Within ωB97M-V/SMD//B3LYP-D4, HF-assisted hydrolysis of the Si–N bond in the silicon nitride cluster model Si(OH)3-NHSiH3 in aqueous solution (with 3 extra explicit water molecules and 1 M etchant, via an associative route) (remark: this method missed its lab check; another of the molecules may react from a side branch more easily; ωB97M-V's Si-N barriers are far below those from measured etch rates) is found to have a gas-phase electronic part of the Gibbs energy barrier at 25 °C of -23.3 kJ/mol, a continuum solvation part of the Gibbs energy barrier at 25 °C of -3.6 kJ/mol, a zero-point part of the Gibbs energy barrier at 25 °C of 18.2 kJ/mol, a thermal enthalpy part of the Gibbs energy barrier at 25 °C of -3.9 kJ/mol and an entropic (-TΔS) part of the Gibbs energy barrier at 25 °C of 62.0 kJ/mol.
Within ωB97M-V/SMD//B3LYP-D4, the aqueous cleavage of the Zr-O bond of Zr(OH)F2-OZr(OH)3 (a cluster model of ZrO2) by water (3 further explicit waters, in pure water, hydrolysis) (remark: this method missed its lab check; the metal has fewer neighbors than in many solids, so may react far more easily than its film; the metal may hold too few waters; ωB97M-V's barriers on metals are below measured ones; forms with a further bridge, which can be much lower, were left out) is found to have a gas-phase electronic part of the Gibbs energy barrier at 25 °C of 51.2 kJ/mol, a continuum solvation part of the Gibbs energy barrier at 25 °C of 0.3 kJ/mol, a zero-point part of the Gibbs energy barrier at 25 °C of -0.8 kJ/mol, a thermal enthalpy part of the Gibbs energy barrier at 25 °C of -2.9 kJ/mol and an entropic (-TΔS) part of the Gibbs energy barrier at 25 °C of 5.2 kJ/mol.
P-O acid hydrolysis of PH(O)(OCH2CH3)-OCH2CH3 by H3O⁺(aq) (with 3 extra explicit water molecules and 1 M etchant, via an associative route) was studied in ωB97M-V/SMD//B3LYP-D4 (remark: this method missed its lab check; probably too high, as the hydronium must stay beside the bond), where its gas-phase electronic part of the Gibbs energy barrier at 25 °C equals -34.9 kJ/mol, its continuum solvation part of the Gibbs energy barrier at 25 °C equals 78.1 kJ/mol, its zero-point part of the Gibbs energy barrier at 25 °C equals 13.5 kJ/mol, its thermal enthalpy part of the Gibbs energy barrier at 25 °C equals -3.7 kJ/mol and its entropic (-TΔS) part of the Gibbs energy barrier at 25 °C equals 63.1 kJ/mol.
the cleavage of the Ge–O bond by aqueous OH⁻ in the Ge(OGeH3)(OH)2-OGeH3 cluster model of GeO2 (with 3 extra explicit water molecules and 1 M etchant, via an associative route) was studied in ωB97M-V/SMD//B3LYP-D4 (remark: this method missed its lab check), where its gas-phase electronic part of the Gibbs energy barrier at 25 °C equals 62.4 kJ/mol, its continuum solvation part of the Gibbs energy barrier at 25 °C equals -17.2 kJ/mol, its zero-point part of the Gibbs energy barrier at 25 °C equals -6.1 kJ/mol, its thermal enthalpy part of the Gibbs energy barrier at 25 °C equals -0.7 kJ/mol and its entropic (-TΔS) part of the Gibbs energy barrier at 25 °C equals 0.0 kJ/mol.
the aqueous oxidation of the Ge-Si bond of Ge(SiH3)2(OH)-SiH3 (a cluster model of SiGe) by H2O2 with HF (3 further explicit waters, etchant at 1 mol/L, its parts already together, multistep oxidation) was studied in ωB97M-V/SMD//B3LYP-D4 (remark: this method missed its lab check; ωB97M-V's barriers for Ge and SiGe are far above those from measured etch rates), where its gas-phase electronic part of the Gibbs energy barrier at 25 °C equals -8.9 kJ/mol, its continuum solvation part of the Gibbs energy barrier at 25 °C equals 27.6 kJ/mol, its zero-point part of the Gibbs energy barrier at 25 °C equals 3.7 kJ/mol, its thermal enthalpy part of the Gibbs energy barrier at 25 °C equals 4.3 kJ/mol and its entropic (-TΔS) part of the Gibbs energy barrier at 25 °C equals 44.7 kJ/mol.
the breaking of the Si-N bond of Si(OSiH3)3-NHSiH3 by a pair of HF in water (silicon oxynitride cluster model) (with 3 extra water molecules treated explicitly, 1 mol L⁻¹ preassembled etchant, via an associative pathway) was studied in ωB97M-V/SMD//B3LYP-D4 (remark: this method missed its lab check; ωB97M-V's Si-N barriers are far below those from measured etch rates), where its gas-phase electronic part of the Gibbs energy barrier at 25 °C equals 1.1 kJ/mol, its continuum solvation part of the Gibbs energy barrier at 25 °C equals -27.4 kJ/mol, its zero-point part of the Gibbs energy barrier at 25 °C equals 12.4 kJ/mol, its thermal enthalpy part of the Gibbs energy barrier at 25 °C equals -0.9 kJ/mol and its entropic (-TΔS) part of the Gibbs energy barrier at 25 °C equals 61.4 kJ/mol.
Si(OH)3–CH3 + H3O⁺(aq) (Si–C acid hydrolysis, low-k OSG cluster model) (1 M etchant, +6 explicit H2O, dissociative route) was studied in ωB97M-V/SMD//B3LYP-D4 (remark: this method missed its lab check; probably too high, as the hydronium must stay beside the bond), where its gas-phase electronic part of the Gibbs energy barrier at 25 °C equals 68.1 kJ/mol, its continuum solvation part of the Gibbs energy barrier at 25 °C equals 48.7 kJ/mol, its zero-point part of the Gibbs energy barrier at 25 °C equals 1.1 kJ/mol, its thermal enthalpy part of the Gibbs energy barrier at 25 °C equals -2.2 kJ/mol and its entropic (-TΔS) part of the Gibbs energy barrier at 25 °C equals 56.7 kJ/mol.
Within ωB97M-V/SMD//B3LYP-D4, Hf–O bond cleavage in Hf(OH)3-OHf(OH)3 (a cluster model of HfO2) by H3PO4 in aqueous solution (6 additional explicit waters, etchant concentration 1 mol/L, via initial coordination of the entering group to the metal) (remark: this method missed its lab check; a lower path may exist; rough, as its top isn't a saddle; the metal has fewer neighbors than in many solids, so may react far more easily than its film; the metal may hold too few waters; ωB97M-V's barriers on metals are below measured ones; forms with a further bridge, which can be much lower, were left out) is found to have a gas-phase electronic part of the Gibbs energy barrier at 25 °C of 13.3 kJ/mol, a continuum solvation part of the Gibbs energy barrier at 25 °C of 39.6 kJ/mol, a zero-point part of the Gibbs energy barrier at 25 °C of -1.9 kJ/mol, a thermal enthalpy part of the Gibbs energy barrier at 25 °C of -1.2 kJ/mol and an entropic (-TΔS) part of the Gibbs energy barrier at 25 °C of 2.3 kJ/mol.